Sr2PtCuAs2 in P-6m2 by WC => volume per atom 22.7 Å³ per atom
Sn₂Ge₃SiN₈ in R3m by HSE06 => calculated band gap 2.81 eV
BaGd₂O₃ in P3̄m1 by HSE06 (remark: not the ground state) => calculated band gap 0.00 eV
Cd3ZnSeTe3 in Pmm2 by PBEsol => B0 46 GPa
ordered TaW₀.₅Mo₁.₅ in Amm2 by r2SCAN => formation enthalpy -0.09 eV atom⁻¹
La₅YAu₄Ag₂ in I4mm by PBEsol => volume per atom 25.4 Å³ per atom
AlGaO₂Cl₂ in Pmm2, constrained to the AlInO₂Cl₂ lattice by HSE06+D3 => calculated direct band gap 5.673 eV
GaAl₂N₃ in P6₃mc, ε_biax = +0.5% in the (0001) plane by r2SCAN => lowest zone-centre optic mode frequency (negative when imaginary) 90.88 cm-1, orientation-averaged phonon thermal conductivity at 300 K 155.5 W m⁻¹ K⁻¹, lattice thermal conductivity κ⊥ (normal to c) at 300 K 186.5 W m⁻¹ K⁻¹, κL along the c axis at 300 K 93.46 W m⁻¹ K⁻¹, mean κ_lat of the monoisotopic crystal at T = 300 K 163.1 W m⁻¹ K⁻¹
hcp ruthenium, +2% [11̄00] uniaxial strain, lateral dimensions fixed by PET-MAD-S 1.6 (machine-learned potential) => E(ε) − E(0) 7.441 meV atom⁻¹, applied uniaxial stress (σ > 0 for tension) 8.740 GPa
B6AsP3Sb2 in P1 by r2SCAN+D3(BJ)-ATM (remark: doubtful: it includes the strain energy of another functional's geometry) => mixing energy relative to B₃As₂Sb and B₃P₂Sb in the Imm2 structure 2.965 meV atom⁻¹
zinc blende magnesium selenide by MS1 => volume per atom 26.6 Å³ per atom
CaNiCuSi in P6₃mc by WC => calculated band gap 0.00 eV
HfZrMoN₃ in P6₃mc by r2SCAN (remark: doubtful) => room-temperature resistivity 167.5 μΩ cm
SnHfSi2O8 in Cmmm by r2SCAN => harmonic mean of the directional hole effective masses 1.561 m_0
La4O in Pm-3m, -0.8% biaxial strain in the (110) plane by PBEsol => lowest zone-centre optic mode frequency (negative when imaginary) 77.72 cm-1
Rb₂K₂OBr₂ in I4/mmm by r2SCAN => volume per atom 33.2 Å³ per atom